Relaxed structures from a DFT study of a free-standing (100) film of 2 cation layers cut from brookite (Pbca) TiO2; indexed on a 9.2 × 5.4 × 5.1 Å cell, bare

They can include metastable forms, forms that only their symmetry keeps from distorting, and reference structures, such as a clean host or a free molecule. Many lattices were held, and may come from another functional. Learned potentials proposed many of the starting structures, and made any amorphous part.

A film (8 O and 4 Ti atoms), relaxed in r2SCAN+rVV10:
12
Lattice="5.1229 0 0 0 5.4414 0 0 0 18.3" pbc="T T F"
O 3.336 3.57 7.005
O 0.774 4.572 7.006
Ti 1.904 3.556 8.061
Ti 4.465 4.584 8.062
O 0.084 3.326 9.109
O 2.645 4.812 9.111
O 0.083 0.606 9.191
O 2.645 2.091 9.189
Ti 1.904 0.836 10.238
Ti 4.465 1.863 10.238
O 3.335 0.849 11.295
O 0.774 1.851 11.295
